DFT results

With transition-state theory on rev-vdW-DF2//r2SCAN+rVV10, we obtain for the reaction Hf(NMe2)4 → C8H23HfN4* + H* (by C-H scission; Hf(NMe2)4 = tetrakis(dimethylamido)hafnium) at a full inhibitor layer of (dimethylamino)trimethylsilane (bound by SiMe3(NMe2) → SiC3H9* + C2H6N*; 1.3 per nm²) on clean C54-TiSi2(001) (lateral cell area 1.57 nm², under 10 Pa of gas) (remark: not checked against measurements; the slab has a lower form; with estimated vibrations) an Arrhenius activation energy of the surface reaction starting from the adsorbed state at 250 °C of 0.96 eV, a lg(k/s⁻¹) for the reaction starting from the adsorbed state, 250 °C of -1.1, a log10 of the back-reaction rate constant in s⁻¹ at 250 °C of 7.9 and a lg of the reactive collision probability at the surface at 250 °C of -15.3.